We ran DD-r2SCANH on NaRa2O6Cl (Fm-3m) and found that its theoretical direct band gap is 3.869 eV.
We ran LDA on MgGeZn2O4 (Pmm2) and found that its theoretical direct band gap is 2.201 eV.
We ran PBEsol on Ca2AuP (R3m) and found that its theoretical direct band gap is 0.540 eV.
We ran HSE06 on CdHgZn2Se4 (P-42m) (on the lattice of CdHgZn2S4) and found that its theoretical direct band gap is 1.692 eV.
When Sn3GeO8 (P-4m2) (under biaxial strain of -2% in the (110) plane) is calculated with DD-PBE0, the theoretical direct band gap is 4.432 eV.
We ran HSE06 on LaN (lanthanum mononitride) (P6_3/mmc) and found that its theoretical direct band gap is 1.288 eV.
When HfWMo2S8 (C2) is calculated with HSE06, the theoretical direct band gap is 0.367 eV.
We ran r2SCAN on MgBeCd4Se2Te4 (C2) (+2% uniaxial strain along [010]) and found that its theoretical direct band gap is 1.367 eV.
When Na3AuTe2 (R-3c) is calculated with DD-r2SCANH, the theoretical direct band gap is 3.722 eV.
When Ca4AsTe2Cl (I4/mmm) is calculated with LDA, the theoretical direct band gap is 1.469 eV.
When Cd3Se2Te (P3m1) is calculated with WC (remark: doubtful: the gap is so narrow that the bands may be crossed or inverted), the theoretical direct band gap is 0.142 eV.
When Lu2YAlO6 (R-3) (on the lattice of La2YAlO6) is calculated with HSE06, the theoretical direct band gap is 5.321 eV.
When LiNbTe2 (P6_3/mmc) is calculated with MS-B86bl, the theoretical direct band gap is 1.028 eV.
When Ga2AlBN4 (P-42m) is calculated with HSE06, the theoretical direct band gap is 4.282 eV.
We ran HSE03 on Mg5S4Se (R3m) and found that its theoretical direct band gap is 3.521 eV and its direction-averaged hole mass mh (harmonic mean) is 0.709 m₀.
When Ba2SrAs2 (P-3m1) (under biaxial strain of +1.5% in the (0001) plane) is calculated with LDA (remark: doubtful: the gap is so narrow that the bands may be crossed or inverted), the theoretical direct band gap is 0.433 eV.